Computed values

crystal  functional  remark  upper bound on log10(k∞/s⁻¹) at 200 °C  upper bound on log10(k∞/s⁻¹) at 300 °C  upper bound on log10(k∞/s⁻¹) at 400 °C
gas-phase reaction W(O)Me4 → W(O)Me3 + Me  a collision-limit estimate on PBE0-D3(BJ)  not checked against measurements  -1.1  2.4  4.8